crystal  space group  case  method  remark  result  observed
γ-Nb4N3  I4/mmm  (110) in-plane biaxial strain of -0.75%  PW91  -  calculated VBM–CBM gap 0.0 eV  unstrained NbN0.75 (alloy): band gap = 0 eV (metallic, no gap)
Ta3HfO8  Cmmm  -  LAK  doubtful: it includes the strain energy of another functional's geometry  formation energy per atom -2.9 eV per atom  -
CaCoO2  P4/mmm  -  DFT (PBE)  -  lattice constant a 3.817 Å; c lattice constant 3.237 Å; ρ 4.612 g/cc; mean nearest-neighbor separation 2.057 Å; shortest Ca–X distance (X in the first shell) 2.502 Å; longest center-to-vertex distance in the Ca coordination polyhedron 2.502 Å  -
Au2NiO4  I41/a  (001) in-plane biaxial strain of -0.5%  DFT (PBE)  -  volume 12 Å3/atom  -
FeBaO3  Pm-3m  +1.5% [001]/[110] shear strain  HSE06 hybrid DFT  -  maximum site-projected spin moment 3.521 Bohr magnetons  -
Ni2Pd3CoSi3  I-4m2  -  TPSS  -  DOS within ~0.2 eV of EF 0.660 states/eV per atom  -
HfVZr2S8  C2/m  -  DFT (PBE)  -  average V-site bond length (6 nearest neighbors) 2.418 Å  -
AlScGaInO6  R3  +0.5% [0001] uniaxial strain  DFT (PBEsol)  doubtful  hole effective mass (harmonic mean over directions) 2.646 m_0  -